With DFT-r2SCAN, we obtain for monoclinic Eu(HF)(BF$_4$)$_2$F (No. 11) a net spin moment of 0.43 Bohr magnetons per atom.
With DFT-r2SCAN, we obtain for tetragonal Ca$_5$Al$_2$Bi (No. 140) a net spin moment of 0.23 Bohr magnetons per atom.
With r2SCAN+rVV10, we obtain for rhombohedral Tl$_2$SrInI$_6$ (No. 146) a net spin moment of 0.00 Bohr magnetons per atom.
With DFT-r2SCAN, we obtain for monoclinic Ca$_2$OsIO$_6$ (No. 12) a net spin moment of 0.00 Bohr magnetons per atom.
Calculations on cubic NiInCr$_4$Se$_8$ (No. 216) with DFT-r2SCAN yield a net spin moment of 0.00 Bohr magnetons per atom.
Calculations on cubic TiCoRuZn (No. 216) with DFT-r2SCAN yield a net spin moment of 0.00 Bohr magnetons per atom.
Calculations on cubic YCu$_7$O$_{12}$ (No. 204) with DFT-r2SCAN yield a net spin moment of 0.00 Bohr magnetons per atom.
With r2SCAN+rVV10, we obtain for triclinic C$_{14}$H$_{20}$Co$_3$N$_{22}$O$_{10}$ (No. 2) a net spin moment of 0.13 Bohr magnetons per atom.
Calculations on monoclinic CoGa (No. 4) with DFT-r2SCAN yield a net spin moment of 0.00 Bohr magnetons per atom.
With DFT-r2SCAN, we obtain for trigonal KOsTeO$_6$ (No. 149) a net spin moment of 0.00 Bohr magnetons per atom.
With DFT-r2SCAN, we obtain for cubic CeMgZn$_2$ (No. 225) a net spin moment of 0.23 Bohr magnetons per atom.
With r2SCAN+rVV10, we obtain for trigonal HfNbTe$_4$ (No. 164) a net spin moment of 0.09 Bohr magnetons per atom.